- Ti<sub>2</sub>CrGe<sub>2</sub> [P4/mbm], Zr substituting for Ti, 1 in every 12 substituted: PET-OMAD-S (machine-learned potential) substitution energy -0.04 eV
- AlB2-type ScB<sub>2</sub>: SOGGA11 DOS within ~0.4 eV of E<sub>F</sub> 0.302 states/eV per atom
- Pt7Cu [Fm-3m], Fe substituting for Cu, 1 in 4: HSE06 (remark: doubtful) DOS within ~0.4 eV of E<sub>F</sub> 0.641 states/eV per atom, net spin magnetic moment per cell 15.81 μB
- InPd4Sb3, (010) film, about 11 Å thick (on the ordered crystal's own axes), with Bi for the outermost Sb: PBEsol (remark: doubtful) DOS within ~0.2 eV of E<sub>F</sub> 0.528 states/eV per atom
- Sn<sub>2</sub>Pd<sub>4</sub>ScMg [R-3m], (11-20) face, 11.4 Å thick film: PBEsol DOS within ~0.2 eV of E<sub>F</sub> 0.473 states/eV per atom
- Fe4NiPt3 [I4/mmm]: MACE-MPA-0 (machine-learned potential) cell volume per atom 13.5 Å3/atom
- CoNb<sub>2</sub> [I4/mcm], (101) face, 9.6 Å thick film: r2SCAN E<sub>surf</sub> 2.73 J/m2
- Al<sub>2</sub>Zr<sub>6</sub>P [P-62m], (10-10) face, 19.5 Å thick film: HSE06 DOS within ~0.2 eV of E<sub>F</sub> 0.634 states/eV per atom